First-principles data

Boltzmann equation in r2SCAN+U gives Ca5Mg4V6O24 (I4122) (temperature: 300) an average κ_lat (r2SCAN+U, 300 K) of 3.12 W/mK, a lattice thermal conductivity along the least conductive direction at room temperature (BTE, r2SCAN+U) of 2.76 W/mK, a lattice thermal conductivity anisotropy κ_max/κ_min at room temperature (r2SCAN+U, BTE) of 1.20, a mean fractional phonon linewidth ⟨Γ/ω⟩ at room temperature from r²SCAN+U of 1.9 % and a κC/(κP + κC) at room temperature (r2SCAN+U phonon BTE) of 28.77 %.
Boltzmann equation in r2SCAN+U gives MgNi₂O₄ (P2/m) (temperature: 300) (remark: without scattering by spins) an average κ_lat (r2SCAN+U, 300 K) of 24.1 W/mK, a lattice thermal conductivity along the least conductive direction at room temperature (BTE, r2SCAN+U) of 15.04 W/mK and a lattice thermal conductivity anisotropy κ_max/κ_min at room temperature (r2SCAN+U, BTE) of 2.45.
Boltzmann equation in r2SCAN+U gives WMoO₄ (Cmmm) (temperature: 300) (remark: without scattering by spins) an average κ_lat (r2SCAN+U, 300 K) of 40.1 W/mK, a lattice thermal conductivity along the least conductive direction at room temperature (BTE, r2SCAN+U) of 25.46 W/mK and a lattice thermal conductivity anisotropy κ_max/κ_min at room temperature (r2SCAN+U, BTE) of 2.64.
Boltzmann equation in r2SCAN+U predicts that MgVO2 (R-3m) (temperature: 300) (remark: without scattering by spins) has an average κ_lat (r2SCAN+U, 300 K) of 30.8 W/mK, a lattice thermal conductivity along the least conductive direction at room temperature (BTE, r2SCAN+U) of 29.95 W/mK and a lattice thermal conductivity anisotropy κ_max/κ_min at room temperature (r2SCAN+U, BTE) of 1.09.
Boltzmann equation in r2SCAN+U predicts that PtVO4 (Cmmm) (temperature: 300) (remark: without scattering by spins) has an average κ_lat (r2SCAN+U, 300 K) of 49.5 W/mK, a lattice thermal conductivity along the least conductive direction at room temperature (BTE, r2SCAN+U) of 33.84 W/mK and a lattice thermal conductivity anisotropy κ_max/κ_min at room temperature (r2SCAN+U, BTE) of 2.32.
Boltzmann equation in r2SCAN+U predicts that MgNiO₃ (R3̄) (temperature: 300) has an average κ_lat (r2SCAN+U, 300 K) of 24.5 W/mK, a lattice thermal conductivity along the least conductive direction at room temperature (BTE, r2SCAN+U) of 18.83 W/mK, a lattice thermal conductivity anisotropy κ_max/κ_min at room temperature (r2SCAN+U, BTE) of 1.45, a mean relative phonon linewidth at room temperature (BTE, r2SCAN+U) of 0.72 % and a κC/(κP + κC) at room temperature (r2SCAN+U phonon BTE) of 1.07 %.
Boltzmann equation in r2SCAN+U predicts that MgCo2O4 (Fd-3m) (temperature: 300) has an average κ_lat (r2SCAN+U, 300 K) of 68.6 W/mK, a lattice thermal conductivity along the least conductive direction at room temperature (BTE, r2SCAN+U) of 68.60 W/mK, a lattice thermal conductivity anisotropy κ_max/κ_min at room temperature (r2SCAN+U, BTE) of 1.00, a mean relative phonon linewidth at room temperature (BTE, r2SCAN+U) of 0.38 % and a κC/(κP + κC) at room temperature (r2SCAN+U phonon BTE) of 1.60 %.
Boltzmann equation in r2SCAN+U gives monoclinic WO3 (P21/c) (temperature: 300) an average κ_lat (r2SCAN+U, 300 K) of 6.96 W/mK, a lattice thermal conductivity along the least conductive direction at room temperature (BTE, r2SCAN+U) of 5.43 W/mK, a lattice thermal conductivity anisotropy κ_max/κ_min at room temperature (r2SCAN+U, BTE) of 1.80, a mean fractional phonon linewidth ⟨Γ/ω⟩ at room temperature from r²SCAN+U of 1.9 % and a κC/(κP + κC) at room temperature (r2SCAN+U phonon BTE) of 11.28 %.
Boltzmann equation in r2SCAN+U predicts that double perovskite Ba₂MgMoO₆ (temperature: 300) has an average κ_lat (r2SCAN+U, 300 K) of 7.00 W/mK, a lattice thermal conductivity along the least conductive direction at room temperature (BTE, r2SCAN+U) of 7.02 W/mK, a lattice thermal conductivity anisotropy κ_max/κ_min at room temperature (r2SCAN+U, BTE) of 1.00, a mean relative phonon linewidth at room temperature (BTE, r2SCAN+U) of 1.87 % and a κC/(κP + κC) at room temperature (r2SCAN+U phonon BTE) of 4.56 %.
Boltzmann equation in r2SCAN+U gives Cs₃NiO₃ (P2₁/c) (temperature: 300) (remark: without scattering by spins) an average κ_lat (r2SCAN+U, 300 K) of 0.49 W/mK, a lattice thermal conductivity along the least conductive direction at room temperature (BTE, r2SCAN+U) of 0.44 W/mK and a lattice thermal conductivity anisotropy κ_max/κ_min at room temperature (r2SCAN+U, BTE) of 1.34.
Boltzmann equation in r2SCAN+U predicts that InMoO₃ (R3c) (temperature: 300) (remark: without scattering by spins) has an average κ_lat (r2SCAN+U, 300 K) of 19.0 W/mK, a lattice thermal conductivity along the least conductive direction at room temperature (BTE, r2SCAN+U) of 18.95 W/mK and a lattice thermal conductivity anisotropy κ_max/κ_min at room temperature (r2SCAN+U, BTE) of 1.00.
Boltzmann equation in r2SCAN+U gives Na₂PbNiO₄ (P2/m) (temperature: 300) (remark: without scattering by spins) an average κ_lat (r2SCAN+U, 300 K) of 5.69 W/mK, a lattice thermal conductivity along the least conductive direction at room temperature (BTE, r2SCAN+U) of 3.53 W/mK and a lattice thermal conductivity anisotropy κ_max/κ_min at room temperature (r2SCAN+U, BTE) of 2.10.
Boltzmann equation in r2SCAN+U predicts that NiPd4O5 (P42/m) (temperature: 300) (remark: without scattering by spins) has an average κ_lat (r2SCAN+U, 300 K) of 44.2 W/mK, a lattice thermal conductivity along the least conductive direction at room temperature (BTE, r2SCAN+U) of 41.27 W/mK and a lattice thermal conductivity anisotropy κ_max/κ_min at room temperature (r2SCAN+U, BTE) of 1.22.
Boltzmann equation in r2SCAN+U gives Lu2BiGa3Mo2O12 (I41/acd) (temperature: 300) (remark: without scattering by spins) an average κ_lat (r2SCAN+U, 300 K) of 3.35 W/mK, a lattice thermal conductivity along the least conductive direction at room temperature (BTE, r2SCAN+U) of 3.27 W/mK and a lattice thermal conductivity anisotropy κ_max/κ_min at room temperature (r2SCAN+U, BTE) of 1.08.
Boltzmann equation in r2SCAN+U gives BaNiO₂ (Cmcm) (temperature: 300) an average κ_lat (r2SCAN+U, 300 K) of 5.83 W/mK, a lattice thermal conductivity along the least conductive direction at room temperature (BTE, r2SCAN+U) of 2.67 W/mK, a lattice thermal conductivity anisotropy κ_max/κ_min at room temperature (r2SCAN+U, BTE) of 4.53, a mean relative phonon linewidth at room temperature (BTE, r2SCAN+U) of 2.03 % and a κC/(κP + κC) at room temperature (r2SCAN+U phonon BTE) of 3.76 %.
Boltzmann equation in r2SCAN+U gives KNaNi₂O₄ (P1) (temperature: 300) (remark: without scattering by spins) an average κ_lat (r2SCAN+U, 300 K) of 2.39 W/mK, a lattice thermal conductivity along the least conductive direction at room temperature (BTE, r2SCAN+U) of 0.86 W/mK and a lattice thermal conductivity anisotropy κ_max/κ_min at room temperature (r2SCAN+U, BTE) of 5.64.
Boltzmann equation in r2SCAN+U predicts that Mg₄VO₅ (R3̄m) (temperature: 300) (remark: without scattering by spins) has an average κ_lat (r2SCAN+U, 300 K) of 26.9 W/mK, a lattice thermal conductivity along the least conductive direction at room temperature (BTE, r2SCAN+U) of 17.84 W/mK and a lattice thermal conductivity anisotropy κ_max/κ_min at room temperature (r2SCAN+U, BTE) of 1.76.
Boltzmann equation in r2SCAN+U gives Cu₂Ta₃NbO₁₁ (Cc) (temperature: 300) an average κ_lat (r2SCAN+U, 300 K) of 1.58 W/mK, a lattice thermal conductivity along the least conductive direction at room temperature (BTE, r2SCAN+U) of 1.34 W/mK, a lattice thermal conductivity anisotropy κ_max/κ_min at room temperature (r2SCAN+U, BTE) of 1.52, a mean fractional phonon linewidth ⟨Γ/ω⟩ at room temperature from r²SCAN+U of 5.2 % and a κC/(κP + κC) at room temperature (r2SCAN+U phonon BTE) of 46.67 %.
Boltzmann equation in r2SCAN+U predicts that LaMoO3 (Pnma) (temperature: 300) (remark: without scattering by spins) has an average κ_lat (r2SCAN+U, 300 K) of 5.44 W/mK, a lattice thermal conductivity along the least conductive direction at room temperature (BTE, r2SCAN+U) of 5.14 W/mK and a lattice thermal conductivity anisotropy κ_max/κ_min at room temperature (r2SCAN+U, BTE) of 1.11.
Boltzmann equation in r2SCAN+U predicts that Hf₂V₂O₉ (Cmce) (temperature: 300) has an average κ_lat (r2SCAN+U, 300 K) of 3.24 W/mK, a lattice thermal conductivity along the least conductive direction at room temperature (BTE, r2SCAN+U) of 2.78 W/mK, a lattice thermal conductivity anisotropy κ_max/κ_min at room temperature (r2SCAN+U, BTE) of 1.34, a mean fractional phonon linewidth ⟨Γ/ω⟩ at room temperature from r²SCAN+U of 3.1 % and a κC/(κP + κC) at room temperature (r2SCAN+U phonon BTE) of 16.23 %.
Boltzmann equation in r2SCAN+U predicts that delafossite CuCoO₂ (temperature: 300) has an average κ_lat (r2SCAN+U, 300 K) of 118.9 W/mK, a lattice thermal conductivity along the least conductive direction at room temperature (BTE, r2SCAN+U) of 114.23 W/mK, a lattice thermal conductivity anisotropy κ_max/κ_min at room temperature (r2SCAN+U, BTE) of 1.06, a mean relative phonon linewidth at room temperature (BTE, r2SCAN+U) of 1.69 % and a κC/(κP + κC) at room temperature (r2SCAN+U phonon BTE) of 0.07 %.
Boltzmann equation in r2SCAN+U predicts that Hf3V4O16 (P-1) (temperature: 300) has an average κ_lat (r2SCAN+U, 300 K) of 2.45 W/mK, a lattice thermal conductivity along the least conductive direction at room temperature (BTE, r2SCAN+U) of 2.24 W/mK, a lattice thermal conductivity anisotropy κ_max/κ_min at room temperature (r2SCAN+U, BTE) of 1.19, a mean fractional phonon linewidth ⟨Γ/ω⟩ at room temperature from r²SCAN+U of 2.5 % and a κC/(κP + κC) at room temperature (r2SCAN+U phonon BTE) of 27.47 %.
Boltzmann equation in r2SCAN+U predicts that Cu2SiO4 (I41/amd) (temperature: 300) (remark: without scattering by spins) has an average κ_lat (r2SCAN+U, 300 K) of 19.4 W/mK, a lattice thermal conductivity along the least conductive direction at room temperature (BTE, r2SCAN+U) of 5.83 W/mK and a lattice thermal conductivity anisotropy κ_max/κ_min at room temperature (r2SCAN+U, BTE) of 4.49.
Boltzmann equation in r2SCAN+U predicts that Ag2CuCo3O6 (P-3m1) (temperature: 300) has an average κ_lat (r2SCAN+U, 300 K) of 68.4 W/mK, a lattice thermal conductivity along the least conductive direction at room temperature (BTE, r2SCAN+U) of 28.96 W/mK, a lattice thermal conductivity anisotropy κ_max/κ_min at room temperature (r2SCAN+U, BTE) of 3.05, a mean relative phonon linewidth at room temperature (BTE, r2SCAN+U) of 0.86 % and a κC/(κP + κC) at room temperature (r2SCAN+U phonon BTE) of 0.28 %.